First-principles data

barium aluminum sulfide (BaAl₄S₇) (Pmn2₁), Ba monovacancy, in the growth that favours it most | r2SCAN with HSE06 band edges (remark: further charges may be stable) | defect formation energy at the valence band maximum (q = +2) 0.69 eV | defect formation energy at the valence band maximum (q = 0) 2.50 eV | defect formation energy at the valence band maximum (q = -1) 2.91 eV | defect formation energy at the valence band maximum (q = -2) 4.20 eV